1. monoclinic HfO2 (P21/c), interstitial Rh, charge 0, spin 1/2, about C1 symmetry, nucleus: O with 3 Hf at 2.10 to 2.14 Å and 1 Rh at 2.22 Å, 2.22 Å from the atom with the most spin: r2SCAN on HSE06 geometries (remark: this charge is never the stable one; the sign means little, as η is near 1) e²qQ/h for ¹⁷O 2.38 MHz
2. the reaction Ru(chd)(CO)3* → Ru(CO)3* + chd* on Al-terminated RuAl(100) precovered with 1.9 CH3CH(CH2)CH3 per nm², 1.61 nm² cell, chd: 1,3-cyclohexadiene: optB88-vdW//rev-vdW-DF2 (remark: the same calculation in rev-vdW-DF2 missed its lab check on clean surfaces' barriers; a lower path may have been missed; DFT didn't follow the whole path) transition-state energy relative to the adsorbed reactant 0.63 eV
3. monoclinic ZrO2 (P21/c), C on O's site next to Sr on Zr's site, charge -1, spin 1/2, on the O site with 3 Zr at a mean 2.09 Å, about C1 symmetry, nucleus: Zr with 7 O at 2.05 to 2.27 Å, 3.13 Å from the atom with the most spin: hybrid DFT (HSE06) (remark: the isotropic part lacks core polarization) Zr-91 spin-dipolar hyperfine constant A_dip (A∥ = A_iso + 2A_dip) -2.04 MHz
4. hydrogen-passivated Si₀.₅Ge₀.₅(100)-2×1 surface (one H on each dimer atom), N atom (in C4H13N2Si; bonded to 2 C and Si; one of 2 alike) of the adsorbed product of the step Si-H* + SiH(NMe2)3 → Si-SiH(NMe2)2* + HNMe2, coverage 0.82 per nm²: r2SCAN ΔSCF on r2SCAN+rVV10 geometries (remark: not checked against measurements; one random arrangement of the alloy; the product may have lower forms) N 1s core-level shift relative to N bonded to 2 C and Si in gas-phase SiH(NMe2)3 -0.88 eV, N 1s BE shift (initial-state only, vs. N bound to 2 C and Si in (Me2N)3SiH gas) 0.70 eV, screening contribution to the N 1s binding-energy shift relative to N bonded to 2 C and Si in tris(dimethylamino)silane vapour -1.58 eV
5. a single Co adatom on Ru(10-10): RPBE (remark: the same calculation in r2SCAN+rVV10 missed its lab check on metal adatoms; the program warned about an electronic state; the slab's magnetism may be an artefact) energy of adsorption from the free atom (negative for stable adsorption) -3.886 eV
6. cuprite Cu₂O, complex of a Cl substitutional on O and an interstitial H atom, charge 0, C1 symmetry, local vibrational mode: the 2nd highest of 3: DFT (r2SCAN) (remark: the structure may be metastable in r2SCAN; may depend on the cell's size and k-points) change in harmonic wavenumber upon deuteration at the defect's H site -396.7 cm⁻¹, harmonic frequency ratio r = ω(H)/ω(D) for deuterium substitution of the defect's hydrogen 1.404
7. gaseous Pd(NH2)(hfac), name: amido(hexafluoroacetylacetonato)palladium: ωB97M-V//ωB97X-D3(BJ) (remark: not checked against measurements) IP_vert 9.24 eV, IE_ad 8.42 eV, vertical electron affinity (VEA) 1.81 eV, adiabatic electron affinity 2.50 eV
8. zinc-blende GaAs (F-43m), N on As's site next to O on As's site, charge +1, Cs symmetry, atom: the defect's O, with 3 Ga as neighbours: DFT (r2SCAN) largest wavenumber from the one-atom partial Hessian (rest of the lattice frozen) 395 cm⁻¹, ν̃_E (intermediate-stiffness axis, all other atoms fixed) 387 cm⁻¹, lowest vibrational wavenumber from the single-atom partial Hessian (all other atoms frozen) 252 cm⁻¹
9. β-Ga2O3 (C2/m), Bi on Ga's site, on the Ga site with 6 O neighbours at a mean 2.00 Å, net spin 1 μB at charge +1 and 0 μB at charge 0: hybrid DFT (HSE06) (remark: such barriers missed their lab check, and real ones can be far lower) Marcus electron-capture barrier, q = +1 0.33 eV
10. the aqueous oxidation of the Ge-Ge bond of GeH(GeH3)(SiH3)-GeH3 (a cluster model of SiGe) by peracetic acid, 3 further explicit waters, etchant at 1 mol/L, one-step oxidation: ωB97M-V/C-PCM//B3LYP-D4 (remark: this method missed its lab check; B3LYP-D4 and ωB97M-V disagree, so the saddle may be misplaced; probably too high, as this functional overestimates saddles with a long O-O bond; ωB97M-V's barriers for Ge and SiGe are far above those from measured etch rates) log10 of the per-bond transition state theory rate in s⁻¹ at 25 °C in 1 M etchant -16.0
11. amorphous SiO2 with 4.1 OH per nm², etch step (*O)SiF3 + HF(g) + MeOH(g) → *OH + CH3OH(g) + SiF4(g) (HF breaking the last Si-O back bond, with MeOH as the proton's relay; once the site has reacted with 2 HF), at the Si that starts bonded to F at 1.56, F at 1.57, F at 1.57 and O at 1.60 Å, whose 1.60 Å bond breaks, 1.45 nm² cell: HSE06-D3(BJ)//r2SCAN+rVV10 with a ωB97M-V cluster correction (remark: not checked against measurements; one patch of a glass that a learned potential made; one site of one small amorphous model; the surface is metastable, as it has a lower form) energy of co-adsorption of both molecules prior to reaction (exothermic negative) -1.22 eV, overall reaction energy (isolated reactants to isolated products) 0.12 eV, reaction energy ΔEr (free reactants to adsorbed products, desorption excluded) -0.90 eV
12. a-Ta₃N₅, reaction Ta-N + H2 → Ta-H + H-N of one molecule with one Ta-N bond, at one 2.01 Å bond picked as typical, with the attacked Ta bonded to 6 N, and the leaving N to 4 Ta at angles of 87°, 94° and 152° to the bond: r2SCAN+rVV10 (remark: a learned potential made the glass) zero-point vibrational energy correction for the pre-reactive complex with respect to the separated molecule and glass 0.13 eV
13. amorphous mixed oxide of indium, gallium and zinc in the atomic proportions 5:1:3, O atom (bonded to 1 In and 3 Zn at 1.90 to 2.64 Å), defect-free, quenched sample 6: HSE06 on r2SCAN geometries (remark: such values missed their lab check; a learned potential made the glass) ¹⁷O quadrupole coupling constant (C_Q) 5.61 MHz
14. amorphous mixed oxide of indium, gallium and zinc in the atomic proportions 1:4:1, O atom (bonded to 2 Ga and 2 Zn; 3.16 Å from the defect) at an O vacancy holding one H (charge -1; as H on metal; the missing O was bonded to 2 Ga and 1 Zn; nearest metals Zn at 1.6 Å, Ga at 1.7 Å, Ga at 1.9 Å, Ga at 3.2 Å and Ga at 3.2 Å): HSE06 on r2SCAN geometries (remark: such values missed their lab check; a learned potential made the glass; metals trap two of the electrons, and in HSE06 such forms are almost never as stable as charge +1) ¹⁷O quadrupole coupling constant (C_Q) -3.08 MHz
15. a-SrTiO₃, reaction Sr-O + NH3 → Sr-NH2 + H-O of one molecule with one Sr-O bond, at one 2.61 Å bond picked for a low product, with the attacked Sr bonded to 8 O, and the leaving O to 1 Ti and 3 Sr at angles of 87°, 104° and 159° to the bond: r2SCAN on r2SCAN+rVV10 geometries (remark: not checked against measurements; a learned potential made the glass; other bonds change too; the search is unsure in glasses with a metal) ΔE(free molecule + empty glass → pre-reaction complex) 0.47 eV
16. hafnon (HfSiO₄), complex of a B substitutional on Si and a B substitutional on Si, charge -1, spin 1/2, about C1 symmetry, nucleus: B with 4 O at 1.44 to 1.63 Å, part of the defect, 1.63 Å from the atom with the most spin: hybrid DFT (HSE06) (remark: this charge is never the stable one) boron-11 quadrupole coupling constant (QCC) 1.81 MHz, quadrupole asymmetry parameter 0.15, spin-up minus spin-down electron count in the atom's Voronoi cell -0.014 electrons, PAW-sphere s spin population of the atom -0.003 electrons, p-orbital spin population in the atom's PAW sphere -0.011 electrons
17. gas-phase dissociative ionization e⁻ + Co(CO)2(NO)(NMe3) → Co(CO)2(NO) + NMe3⁺ + 2 e⁻: B2GP-PLYP-D3(BJ)//ωB97X-D3(BJ) (remark: not checked against measurements) thermochemical threshold at 0 K 8.96 eV
18. protolytic elimination of HCl from MoO(NH₂)₂Cl₂ + NH₃ to form MoO(NH₂)₃Cl in the gas phase: PW6B95-D3(BJ)//ωB97X-D3(BJ) (remark: the same calculation in ωB97M-V missed its lab check on activation energies; a lower saddle may exist) TS enthalpy at 298 K relative to separated reactants (singlet pathway, step 1 of 2) 43.9 kJ mol⁻¹
19. Ge(111) with a single hydrogen atom chemisorbed on each first-layer germanium atom, etch step (*Ge)GeF3 → *GeF + GeF2(g) (GeF2 leaving; once the site has reacted with 2 HF), 1.25 nm² cell: r2SCAN+rVV10 ΔZPE‡ -0.05 eV
20. NbOI₂-type monolayer of TaOFCl (F above, Cl below), relaxed from a polar start: DFT (r2SCAN) (remark: not checked against measurements; it has no polar well) VBM energy with the top-side vacuum level set to zero -6.316 eV, EC − E_vac,top -5.456 eV
21. 2H-AlN, complex of a Ga substitutional on Al and a Hf substitutional on Al, charge 0, spin 1/2, about C1 symmetry, nucleus: Al with 4 N at 1.90 to 1.92 Å, 2.97 Å from the atom with the most spin: hybrid DFT (HSE06) quadrupole coupling constant CQ(²⁷Al) -1.79 MHz, quadrupole asymmetry parameter 0.71, spin-up minus spin-down electron count in the atom's Voronoi cell 0.126 electrons, PAW-sphere s spin population of the atom 0.001 electrons, p-orbital spin population in the atom's PAW sphere 0.015 electrons, Nd↑ − Nd↓ in the atom's PAW sphere 0.014 electrons
22. formation of [TiCl₃]⁻ together with rearranged [O₂CH]⁺ by electron impact on TiCl₃(O₂CH)(g): CCSD(T)//ωB97X-D3(BJ) (remark: not checked against measurements; some of this molecule's thresholds have a large triples correction) thermochemical threshold at 0 K 9.79 eV
23. zinc-blende BN, complex of a C substitutional on B and a N monovacancy, charge +1, spin 1/2, about C3v symmetry, nucleus: B with 4 N at 1.56 Å, 3.7 Å from the atom with the most spin, mean of 3 alike: hybrid DFT (HSE06) (remark: in a test radical the isotropic part was over 25% off the all-electron value) isotropic hyperfine parameter a for ¹¹B 3.17 MHz, ¹¹B anisotropic hyperfine constant b (A∥ = a + 2b) 0.61 MHz
24. shorted MIM capacitor with a wurtzite AlN(0001) dielectric and Cr(111) electrodes, 8 cation planes thick, bcc Cr strained to fit the film, abrupt single-domain model: LDA on r2SCAN+rVV10 geometries (remark: the same calculation in HSE06 missed its lab check; an electrode reconstructed) conduction-band offset from the electrode Fermi level (P away from the interface) 1.89 eV, electron barrier height for polarization directed toward the interface 2.26 eV, depth of the valence-band maximum below the electrode Fermi level (P away from the interface) 2.44 eV, p-type Schottky barrier with polarisation pointing towards the interface 2.07 eV